Simulation summary

Q: What does ωB97M-V//ωB97X-D3(BJ) give for the gas-phase dissociative electron attachment e⁻ + GeH(NMe2) → GeH + NMe2⁻ (remark: not checked against measurements)?
A: The thermochemical onset at 0 K is 2.80 eV.

Q: What does PBE0-D3(BJ)//ωB97X-D3(BJ) give for the gas-phase dissociative electron attachment e⁻ + Ta(O)Me2 → Ta(O)Me⁻ + CH3 (remark: not checked against measurements)?
A: The thermochemical onset at 0 K is 2.19 eV.

Task: estimate the r²SCAN-D4//ωB97X-D3(BJ) result for the gas-phase dissociative ionization e⁻ + GaMe2(OH2) → GaMe2⁺ + H2O + 2 e⁻ (remark: not checked against measurements).
Answer: thermochemical onset at 0 K 6.34 eV

Task: estimate the PBE0-D3(BJ)//ωB97X-D3(BJ) result for MoF4⁻ formation by electron attachment to gas-phase MoHF4 with loss of a neutral hydrogen atom (remark: not checked against measurements).
Answer: thermochemical onset at 0 K -0.66 eV

Q: What does r²SCAN-D4//ωB97X-D3(BJ) give for TaHF⁻ formation by electron attachment to gas-phase TaHF2 with loss of a neutral fluorine atom (remark: not checked against measurements; a ground state's spin is unsure)?
A: The thermochemical onset at 0 K is 6.12 eV.

Q: What does CCSD(T)//ωB97X-D3(BJ) give for the reaction SiH3Br(g) + e⁻ → SiH3⁺(g) + Br(g) + 2e⁻ (remark: not checked against measurements)?
A: The thermochemical onset at 0 K is 11.97 eV.

Q: What does PBE0-D3(BJ)//ωB97X-D3(BJ) give for the gas-phase dissociative electron attachment e⁻ + CH2FI → CH2I⁻ + F (remark: not checked against measurements)?
A: The thermochemical onset at 0 K is 3.53 eV.

Task: estimate the r²SCAN-D4//ωB97X-D3(BJ) result for the reaction ZrCl3I(g) + e⁻ → ZrCl3⁺(g) + I(g) + 2e⁻ (remark: not checked against measurements).
Answer: thermochemical onset at 0 K 11.21 eV

Q: What does B2GP-PLYP-D3(BJ)//ωB97X-D3(BJ) give for the ion-pair process e⁻ + TiF4(PH3) → [TiF4]⁻ + [PH3]⁺ + e⁻ (gas phase) (remark: not checked against measurements)?
A: The thermochemical onset at 0 K is 8.32 eV.

Q: What does PBE0-D3(BJ)//ωB97X-D3(BJ) give for the ionizing collision of an electron with a free ClCN molecule producing CN + Cl⁺ + 2e (parent molecule: cyanogen chloride)?
A: The thermochemical onset at 0 K is 17.57 eV.

Q: What does PBE0-D3(BJ)//ωB97X-D3(BJ) give for the gas-phase dissociative electron attachment e⁻ + SnMe(NMe2) → SnMe⁻ + NMe2 (remark: not checked against measurements)?
A: The thermochemical onset at 0 K is 1.67 eV.

Q: What does PBE0-D3(BJ)//ωB97X-D3(BJ) give for dissociative electron ionization of gaseous Sb(CF3)3 to CF3, rearranged Sb(CF3)2⁺ and 2e⁻ (remark: not checked against measurements)?
A: The thermochemical onset at 0 K is 10.87 eV.